First-principles data

## Ta2RuAu (space group I4/mmm, tetragonal)
r2SCAN meta-GGA results
mean Bader charge (Ta): 1.04 e
mean Bader charge (Ru): -0.80 e
mean Bader charge (Au): -1.29 e

## Ra2PtCmO6 (space group Fm-3m, cubic)
r2SCAN meta-GGA results
mean Bader charge (Ra): 1.62 e
mean Bader charge (Pt): 1.72 e
mean Bader charge (Cm): 2.13 e
mean Bader charge (O): -1.18 e

## SrZr6O2F22 (space group P63mc, hexagonal)
r2SCAN meta-GGA results
mean Bader charge (Sr): 1.79 e
mean Bader charge (Zr): 2.89 e
mean Bader charge (O): -1.25 e
mean Bader charge (F): -0.76 e

## Li3GaP2 (space group Ibam, orthorhombic)
r2SCAN meta-GGA results
mean Bader charge (Li): 0.88 e
mean Bader charge (Ga): 0.70 e
mean Bader charge (P): -1.67 e

## TlCa2AcTe4 (space group P2/m, monoclinic)
r2SCAN+rVV10 results
mean Bader charge (Tl): 0.42 e
mean Bader charge (Ca): 1.48 e
mean Bader charge (Ac): 1.92 e
mean Bader charge (Te): -1.32 e

## V3GeC2 (space group P63/mmc, hexagonal)
r2SCAN meta-GGA results
mean Bader charge (V): 1.38 e
mean Bader charge (Ge): -0.75 e
mean Bader charge (C): -1.70 e

## Li3Lu(BO3)2 (space group P21/c, monoclinic)
r2SCAN meta-GGA results
mean Bader charge (Li): 0.90 e
mean Bader charge (Lu): 2.25 e
mean Bader charge (B): 2.41 e
mean Bader charge (O): -1.63 e

## orthorhombic Cu2CdGeSe4
r2SCAN meta-GGA results
mean Bader charge (Cu): 0.43 e
mean Bader charge (Cd): 0.81 e
mean Bader charge (Ge): 0.97 e
mean Bader charge (Se): -0.66 e